Simulation summary

Task: estimate the rSCAN result for TiTaNbN3 in C2/m (remark: doubtful: it includes the strain energy of another functional's geometry).
Answer: energy difference ΔE with respect to the Imm2 ordered configuration 4.070 meV per atom

Q: What does LDA give for SnGeSi4 in C2221 (remark: doubtful: it includes the strain energy of another functional's geometry)?
A: The energy difference ΔE with respect to the Imm2 ordered configuration is -8.400 meV per atom.

Task: estimate the MACE-MPA-0 (machine-learned potential) result for Ga3P2As in Cm (Cm ordered phase).
Answer: energy difference ΔE with respect to the Imm2 ordered configuration 3.763 meV per atom

Q: What does PBEsol give for Ga2AlP3 in Cc?
A: The energy difference ΔE with respect to the Imm2 ordered configuration is -0.040 meV per atom.

Q: What does PET-MAD-S 1.6 (machine-learned potential) give for Ga3AsSb2 in Cc (Cc order)?
A: The energy difference ΔE with respect to the Imm2 ordered configuration is -1.444 meV per atom.

Task: estimate the RPBE result for Al3P2As in Cc (remark: doubtful: it includes the strain energy of another functional's geometry).
Answer: energy difference ΔE with respect to the Imm2 ordered configuration -0.383 meV per atom

Task: estimate the r2SCAN result for In2GaN3 in Cm (remark: doubtful: it includes the strain energy of another functional's geometry).
Answer: energy difference ΔE with respect to the Imm2 ordered configuration 16.42 meV per atom

Q: What does revPBE give for SnGe2C3 in Cc (Cc order) (remark: doubtful: it includes the strain energy of another functional's geometry)?
A: The energy difference ΔE with respect to the Imm2 ordered configuration is -1.614 meV per atom.

Task: estimate the PBEsol result for PbCd2S3 in Cc (P1 ordered phase).
Answer: energy difference ΔE with respect to the Imm2 ordered configuration -5.453 meV per atom

Task: estimate the PBE result for TiWTaC3 in C2/c (remark: doubtful: it includes the strain energy of another functional's geometry).
Answer: energy difference ΔE with respect to the Imm2 ordered configuration -0.708 meV per atom

Q: What does rigid-ion Morse (force field) give for BaSrZr2O6 in P4/mmm (P4/mmm-ordered, unlike-pair fraction 67%) (remark: doubtful: the cells may differ in a second way, such as a distortion that only some of them made, so their differences needn't come from the stated change)?
A: The energy difference ΔE with respect to the Imm2 ordered configuration is -0.547 meV per atom.

Task: estimate the HSE06 result for In2Ga2AlP5 in C2 (C2 ordered phase) (remark: doubtful: it includes the strain energy of another functional's geometry).
Answer: energy difference ΔE with respect to the Imm2 ordered configuration -0.746 meV per atom